Calculated properties

| formula | space group | method | crystallographic density Dx [g cm⁻³] | E_hull (compound itself excluded from the hull) [meV atom⁻¹] | cohesive energy [eV per atom] | N(EF) [per eV per atom] |
|---|---|---|---|---|---|---|
| SrEuSe4 | P4/nbm | r2SCAN meta-GGA | 5.70 | 29 | 3.91 | 0.05 |